At the scalar-relativistic LDA level, a two-atom system of uncharged B and Nb in free space (state: lowest found, energy reference: free atoms) (remark: not checked against measurements) shows a V(r = 0.4 Å) of 851.9 eV, a V(r = 0.45 Å) of 614.8 eV, a V(r = 0.5 Å) of 454.5 eV, a V(r = 0.6 Å) of 262.8 eV, a V(r = 0.7 Å) of 157.0 eV and a V(r = 0.8 Å) of 93.14 eV. At the rev-vdW-DF2 level, Nb(NMe2)5 adsorbed on bare Cu(111) (coverage 0.67 per nm², intact) (remark: the same calculation in r2SCAN+rVV10 missed its lab check) shows an E_slab+ads − E_slab − E_ads,free of -0.95 eV. According to scalar-relativistic r2SCAN, a two-atom system of uncharged Ca and Y in free space (pair potential normalized to the Coulomb repulsion of the bare nuclei, lowest electronic state obtained) (remark: not checked against measurements) has a screening function at r = 0.25 Å of 0.187, a screening function at r = 0.3 Å of 0.147, a screening function at r = 0.35 Å of 0.120, a screening function at r = 0.4 Å of 0.0953, a screening function at r = 0.45 Å of 0.0760 and a screening function at r = 0.5 Å of 0.0620. According to HSE06 on r2SCAN+rVV10 geometries, a 4-layer stack of BN in Ab Ca Ac Cb stacking (stacking written from the bottom layer up, anion sites capitalized) (remark: not checked against measurements) has a CBM weight on layer 1 from the bottom of 14 %, a CBM weight on layer 2 from the bottom of 36 %, a CBM weight on layer 3 from the bottom of 36 % and a CBM weight on layer 4 from the bottom of 14 %. At the scalar-relativistic r2SCAN level, a two-atom system of uncharged N and Y in free space (state: lowest found, energy reference: free atoms) (remark: not checked against measurements) shows a V(r = 1 Å) of 37.87 eV, a V(r = 1.1 Å) of 20.30 eV, a V(r = 1.2 Å) of 9.893 eV, a V(r = 1.3 Å) of 3.641 eV, a V(r = 1.4 Å) of -0.144 eV and a V(r = 1.5 Å) of -2.391 eV. At the LAK on r2SCAN geometries level, an O atom (bonded to 2 In and 2 Zn; 3.42 Å from the defect) at interstitial H (charge +1; as a hydroxyl; nearest metals Ga at 2.3 Å, Ga at 2.5 Å, In at 3.2 Å, Ga at 3.4 Å and In at 3.5 Å) in amorphous phase of InGaZnO4 (270 K/ps quench) (remark: such values missed their lab check; a learned potential made the glass; includes a lasting rearrangement of the glass) shows an electric quadrupole coupling constant C_Q of the O-17 nucleus of 2.95 MHz. At the B2GP-PLYP-D3(BJ)//ωB97X-D3(BJ) level, gaseous SiI4 (name: silicon tetraiodide) shows a vertical IE of 9.27 eV. According to HSE06-D3(BJ)//r2SCAN+rVV10, the reaction [C4H10O3Si]H* + MoO2Cl2 → [C4H10O3Si]MoO2Cl* + HCl at a full inhibitor layer of butyltrihydroxysilane (bound by Si(nBu)(OH)3 + OH* → SiC4H11O3* + H2O; 3.6 per nm²), less one molecule per cell, on amorphous Al2O3 surface bearing 7.2 OH groups per nm² (1.11 nm² of surface per supercell) (remark: not checked against measurements; one patch of a glass that a learned potential made; the reference layer relaxed to a lower form; the slab has a lower form) has an energy change of reaction from isolated reactants to adsorbed products of -0.51 eV. According to PBEsol, wurtzite-structure AlN with 27.1% of its cation sites occupied by Sc ((0001) film, +1% biaxial strain, one Al35Sc13N48 SQS, single-domain) (remark: not checked against measurements) has a stiffness coefficient C11 of 299 GPa, a stiffness coefficient C12 of 139 GPa, a stiffness coefficient C13 of 128 GPa, a stiffness coefficient C33 of 191 GPa and a stiffness coefficient C44 of 104 GPa. According to r2SCAN+rVV10//rev-vdW-DF2, the elementary step SiHI3* + * → SiHI2* + I* on CoSi2(111) with Si termination (remark: not checked against measurements) has a reaction energy at infinite separation of the adsorbed species of -1.63 eV. At the optB88-vdW//rev-vdW-DF2 level, HCl* dissociation into Cl* and H* on O-covered Mo(110) (10.7 O atoms nm⁻²) (slab area 1.12 × 10⁻¹⁴ cm² per cell) (remark: the same calculation in rev-vdW-DF2 missed its lab check on clean surfaces' barriers; an adsorbed state may be short-lived; the layer has a lower arrangement that the search missed; the saddle is mainly another motion than the bond's breaking) shows a transition-state energy relative to the adsorbed reactant of 0.34 eV. According to transition-state theory on rev-vdW-DF2//r2SCAN+rVV10, MoCl5 adsorbed on a full inhibitor layer of butanethiol (bound by BuSH → C4H9S* + ½ H2; 5.6 per nm²) on clean TiN(100) surface (1.78 nm² of surface per supercell) (remark: not checked against measurements; the adsorbed precursor is ionized, so this holds only at about one per cell; the reference layer relaxed to a lower form; with estimated vibrations) has an Arrhenius E_des for intact molecular desorption at 400 °C of 0.62 eV, a log10 of the rate constant for non-dissociative desorption in s⁻¹ at 250 °C of 10.8, a log10 of the rate constant for non-dissociative desorption in s⁻¹ at 400 °C of 12.2 and a log10 of the rate constant for non-dissociative desorption in s⁻¹ at 550 °C of 13.0. According to optB88-vdW//r2SCAN+rVV10, the reaction SiH3Cl → SiH3* + Cl* on dried amorphous SiO2, with strained, exposed Si and 1.4 free OH per nm² (1.45 nm² cell) (remark: not checked against measurements; one patch of a glass that a learned potential made; the slab has a lower form) has an energy change of reaction from isolated reactants to adsorbed products of -2.90 eV. According to rev-vdW-DF2 on r2SCAN+rVV10 geometries, one NH3 molecule in porous organosilicate glass (SiCOH) with two methyl groups to three Si (modelled as Si27C18O45H54) (at one cell's bottleneck, centred 2.65 Å from the nearest atom of the undisturbed glass, closest contact N to H 2.60 Å) (remark: not checked against measurements; the glass is a bond-switching model) has an ETS − E_gas for permeation (TS: highest point of the easiest path through the glass, gas: free-gas reference state) of -0.21 eV and a migration barrier from the lowest-energy site to the highest saddle point on the most favorable path through the glass of 0.11 eV. According to PBEsol, perovskite-phase NaTaO3 (Pnma cell relaxed at zero pressure then held fixed, pseudocubic frame with a ≤ b ≤ c, single-domain state at 0 K) (remark: the same calculation in r2SCAN+rVV10 missed its lab check; the soft mode is very sensitive to the pseudopotentials) has a smallest principal component of the static permittivity tensor of 145, a middle principal value of the diagonalised static permittivity tensor of 165 and a largest eigenvalue of the static dielectric tensor of 200. According to PBEsol, the coincidence interface of Cu(111) with N-terminated TiN(111) (commensurate 4:3 interface supercell, rotated 30°, TiN strained -2.4%/-2.4%) (remark: the same calculation in r2SCAN missed its lab check; an idealized interface) has an interfacial work of adhesion of 2.41 J/m2. At the B2GP-PLYP-D3(BJ)//ωB97X-D3(BJ) level, the gas-phase ion-pair formation e⁻ + Ag(Me-amd) → Ag⁺ + Me-amd⁻ + e⁻ (Me-amd: N,N'-dimethylacetamidinato) (remark: not checked against measurements) shows a 0 K thermochemical limit for the reaction of 7.81 eV. At the transition-state theory on rev-vdW-DF2//r2SCAN+rVV10 level, the reaction MoF6 → MoF5* + F* on clean (111) surface of platinum (1.07 nm² surface unit cell, gas-phase pressure of 10 Pa) (remark: this method missed its lab check on sticking probabilities; a higher saddle may lie on the way; a structure isn't fully relaxed; its electronic state is in doubt) shows an activation energy for reaction out of the adsorbed state from the Arrhenius equation at 250 °C of 1.05 eV, a log10 of the surface reaction rate constant relative to the adsorbed state, k in s⁻¹, T = 250 °C of 2.7 and a log10 of the forward turnover frequency in s⁻¹ at 250 °C, neglecting the reverse reaction of -5.4. At the r2SCAN+rVV10//rev-vdW-DF2 level, the elementary step CHCHCCH* + * → CHCHC* + CH* on Rh(111) (remark: the same calculation in rev-vdW-DF2 missed its lab check; the slab's lower magnetic state isn't used) shows a transition-state energy relative to the adsorbed reactant of 1.26 eV. At the ωB97M-V without VV10//ωB97X-D3(BJ) level, gaseous MoCl3 (name: molybdenum trichloride) (remark: not checked against measurements) shows a static electronic polarizability (αxx + αyy + αzz)/3 of 12.4 Å3. According to HSE06 ΔSCF on r2SCAN+rVV10 geometries, an N atom (bonded to 2 C and Al; accepting an H bond from N; one of 3 alike) of intact adsorbed Al(NMe2)3 on β-Si3N4(0001) surface with 6.0 NH2 and 6.0 NH groups per nm² (θ = 0.67 nm⁻²) (remark: its lab check passed, but had no case like this) has a N 1s core-electron binding energy (CEBE) from the adsorbate-free substrate's vacuum level on a scale anchored to one measured line of 401.22 eV and a XPS chemical shift of N 1s from the substrate component of 0.78 eV. At the r2SCAN + Boltzmann transport level, Al-terminated θ-CuAl2(110) under a thin melt-quenched SiOCH layer (layer of 53 atoms per nm², mean of 2 samples, cut with its top layer 1.35 Å above the next (Al) layer, termination variant 1, 163 Å² surface cell) (remark: this method missed its lab check on pure metals; a learned potential made the layer) shows a diffuse scattering fraction 1 - p (0 for specular scattering) of 0.641, a current-direction-averaged slope of film resistivity versus inverse thickness per surface, thick-film limit of 8.40 μΩ cm nm, a (ρ_film − ρ0)·t/2 for a thick film with two identical surfaces, j ∥ [001] of 7.57 μΩ cm nm and a (ρ_film − ρ0)·t/2 for a thick film with two identical surfaces, j ∥ [1-10] of 9.22 μΩ cm nm. According to CCSD(T)//PBE0-D3(BJ), the gas-phase reaction YI3 → YI2 + I (remark: not checked against measurements) has a BDE_298 of 374.5 kJ/mol. According to LAK on r2SCAN geometries, an O atom (bonded to 2 In, 1 Ga and 1 Zn at 2.05 to 2.12 Å) in amorphous mixed oxide of indium, gallium and zinc in the atomic proportions 3:1:1 (non-defective cell, melt-quench realization 3) (remark: such values missed their lab check; a learned potential made the glass) has an electric quadrupole coupling constant C_Q of the O-17 nucleus of 1.73 MHz.